YRuPdGe2 in I-4m2 by r²SCAN -> magnitude of the Ge quadrupole coupling constant 24.6 MHz, maximum germanium nuclear quadrupole resonance (NQR) frequency 4.03 MHz
Ti2ZrAg2S6 in #162 by r²SCAN -> magnitude of the S quadrupole coupling constant 5.26 MHz, maximum sulfur nuclear quadrupole resonance (NQR) frequency 2.66 MHz
CaGeO3 perovskite in #62 by r²SCAN -> magnitude of the Ge quadrupole coupling constant 1.74 MHz, maximum germanium nuclear quadrupole resonance (NQR) frequency 0.283 MHz
In3NiMg in #11 by r²SCAN -> magnitude of the Ni quadrupole coupling constant 3.54 MHz, maximum nickel nuclear quadrupole resonance (NQR) frequency 1.82 MHz
ZnAu6Ge2 in #12 by r²SCAN -> magnitude of the Ge quadrupole coupling constant 24.9 MHz, maximum germanium nuclear quadrupole resonance (NQR) frequency 3.87 MHz
C17H19ClN2O in #2 by r2SCAN+rVV10 -> magnitude of the Cl quadrupole coupling constant 68.9 MHz, maximum chlorine nuclear quadrupole resonance (NQR) frequency 34.5 MHz
ZnMgBiO4 in #74 by r²SCAN -> magnitude of the Mg quadrupole coupling constant 1.85 MHz, maximum magnesium nuclear quadrupole resonance (NQR) frequency 0.507 MHz, EFG Vzz (Zn) -1.33 ×10²¹ V/m², asymmetry parameter η of the Zn EFG tensor 0.17, magnitude of the Zn quadrupole coupling constant 3.92 MHz, maximum zinc nuclear quadrupole resonance (NQR) frequency 1.17 MHz
GaInCa6 in #139 by r²SCAN -> magnitude of the Ga quadrupole coupling constant 9.17 MHz, maximum gallium nuclear quadrupole resonance (NQR) frequency 4.59 MHz
AlPd2MgSr in #119 by r²SCAN -> magnitude of the Mg quadrupole coupling constant 3.76 MHz, maximum magnesium nuclear quadrupole resonance (NQR) frequency 1.13 MHz, EFG Vzz (Pd) 5.57 ×10²¹ V/m², asymmetry parameter η of the Pd EFG tensor 0.91, magnitude of the Pd quadrupole coupling constant 88.9 MHz, maximum palladium nuclear quadrupole resonance (NQR) frequency 23.9 MHz
PuLi6O6 in #166 by r2SCAN+U -> magnitude of the O quadrupole coupling constant 2.35 MHz, maximum oxygen nuclear quadrupole resonance (NQR) frequency 0.652 MHz
C7H7BN2O in #14 by r2SCAN+rVV10 -> magnitude of the O quadrupole coupling constant 6.27 MHz, maximum oxygen nuclear quadrupole resonance (NQR) frequency 1.83 MHz
anti-ThCr2Si2-type BiCe2O2 by r²SCAN -> magnitude of the O quadrupole coupling constant 0.239 MHz, maximum oxygen nuclear quadrupole resonance (NQR) frequency 0.072 MHz